First-principles data

4H-silicon carbide, complex of substitutional chlorine on the carbon site and substitutional boron on the carbon site, in its lowest form at each charge / r²SCAN (remark: not checked against measurements) / lowest diagonal component of the elastic dipole tensor in its principal axes, for charge state +2 and a Fermi level at the valence band edge (positive if it swells the crystal): 14.5 eV / intermediate principal component of the defect elastic dipole in charge state +2, Fermi energy at the valence-band maximum, positive for a defect that expands the host: 25.4 eV / maximum principal elastic dipole, charge +2, E_F − E_VBM = 0 (positive for expansion): 25.7 eV
hafnon (hafnium orthosilicate), complex of substitutional titanium on the hafnium site and substitutional aluminum on the silicon site, in its lowest form at each charge / HSE06 (remark: the supercell may bias an open shell's anisotropy; not checked against measurements) / lowest diagonal component of the elastic dipole tensor in its principal axes, for charge state +1 and a Fermi level at the valence band edge (positive if it swells the crystal): -6.4 eV / intermediate principal component of the defect elastic dipole in charge state +1, Fermi energy at the valence-band maximum, positive for a defect that expands the host: -1.2 eV / maximum principal elastic dipole, charge +1, E_F − E_VBM = 0 (positive for expansion): 5.3 eV
wurtzite gallium(III) nitride (P6₃mc), complex of a gallium-site vacancy and substitutional scandium on the gallium site, in its lowest form at each charge / r²SCAN (remark: not checked against measurements) / lowest diagonal component of the elastic dipole tensor in its principal axes, for charge state -2 and a Fermi level at the valence band edge (positive if it swells the crystal): 7.2 eV / intermediate principal component of the defect elastic dipole in charge state -2, Fermi energy at the valence-band maximum, positive for a defect that expands the host: 9.7 eV / maximum principal elastic dipole, charge -2, E_F − E_VBM = 0 (positive for expansion): 12.0 eV
monoclinic HfO2 (P21/c), F on O's site next to S on O's site, in its lowest form at each charge / HSE06 (remark: the pair may not be bound; not checked against measurements) / lowest diagonal component of the elastic dipole tensor in its principal axes, for charge state +3 and a Fermi level at the valence band edge (positive if it swells the crystal): 6.1 eV / intermediate principal component of the defect elastic dipole in charge state +3, Fermi energy at the valence-band maximum, positive for a defect that expands the host: 14.8 eV / maximum principal elastic dipole, charge +3, E_F − E_VBM = 0 (positive for expansion): 21.3 eV